DFT results

| Crystal | Space group | Method | Formation energy [eV/atom] |
|---|---|---|---|
| AlNbCN | P3m1 | AM05 | -0.40 |
| CuIn2Ir | P4/mmm, no. 123 | r2SCAN+SOC | 0.00 |